an O vacancy with 2 La in place of 2 Hf beside it near the interface of amorphous HfO2 on amorphous InGaZnO4, 5.7 Å into the amorphous HfO2 from interface 1 by HSE (remark: one site in one model) => total spin magnetization in charge state 0 0.00 μ_B
O vacancy with 2 H atoms added near the interface between amorphous SiO<sub>2</sub> and β-Ga<sub>2</sub>O<sub>3</sub>(-201), 1.0 Å from interface 1 on the β-Ga<sub>2</sub>O<sub>3</sub> side by HSE (remark: one site in one model; the passivant doesn't stay bonded at the defect) => total spin magnetization in charge state +4 0.00 μ_B
interstitial oxygen near the interfaces of SiO<sub>2</sub> with the two polar faces of 4H-SiC (model 3), 2.8 Å past interface 1 into amorphous SiO<sub>2</sub> on the 4H-SiC(0001) Si face, bonds to 2 Si when charged 0, to 2 Si when charged -2 by HSE (remark: one site in one model; the defect moves or rebonds away from this site) => total spin magnetization in charge state 0 0.00 μ_B, nearest-neighbour distance of the O atom (O–Si), q = 0 1.617 Å, partial charge of the oxygen atom from intrinsic atomic orbitals, charge state 0 -0.91 e
Zn-on-Hf substitutional defect near the amorphous HfO<sub>2</sub>/amorphous In<sub>3</sub>GaZn<sub>2</sub>O<sub>8</sub> heterointerface, within a-HfO<sub>2</sub>, 0.9 Å beyond interface 2, first shell of 8 O by HSE (remark: one site in one model) => total spin magnetization in charge state -1 1 μ_B, nearest-neighbour distance of the Zn atom (Zn–O), q = -1 1.968 Å, partial charge of the zinc atom from intrinsic atomic orbitals, charge state -1 1.52 e, max. Hirshfeld spin per atom (O, q = -1) 0.76 μ_B
interstitial H near the interface of amorphous Al2O3 on ZnO(11-20), z = 1.9 Å into a-Al<sub>2</sub>O<sub>3</sub> (z = 0 at interface 1), nearest bonded atoms 1 O at q = +1 and 1 Al at q = -1 by HSE (remark: one site in one model) => total spin magnetization in charge state +1 0.00 μ_B, nearest-neighbour distance of the H atom (H–O), q = +1 0.989 Å, partial charge of the hydrogen atom from intrinsic atomic orbitals, charge state +1 0.39 e
O vacancy with 2 La in place of 2 Hf beside it near the interface of orthorhombic HfO2(100) on amorphous SiO2, within orthorhombic-phase HfO<sub>2</sub> at a distance of 0.3 Å from interface 1 by HSE (remark: one site in one model) => total spin magnetization in charge state +2 0.00 μ_B
Si(110) surface covered with SiO<sub>2</sub>, Si dangling bond (backed by three Si, a centre of the Pb family) with P in place of the Si near the interface, in the silicon, 0.8 Å away from interface 2 by HSE (remark: one site in one model) => total spin magnetization in charge state 0 0.00 μ_B, nearest-neighbour distance of the P atom (P–Si), q = 0 2.275 Å, partial charge of the phosphorus atom from intrinsic atomic orbitals, charge state 0 -0.29 e
defect complex of an oxygen vacancy and an added nitrogen atom near the a-SiO<sub>2</sub>/a-InGaZnO<sub>4</sub> heterointerface, depth in a-SiO<sub>2</sub> = 5.6 Å, relative to interface 1 by HSE (remark: one site in one model; the passivant doesn't stay bonded at the defect) => total spin magnetization in charge state +4 1 μ_B, nearest-neighbour distance of the N atom (N–O), q = +4 1.137 Å, partial charge of the nitrogen atom from intrinsic atomic orbitals, charge state +4 0.10 e, max. Hirshfeld spin per atom (N, q = +4) 0.62 μ_B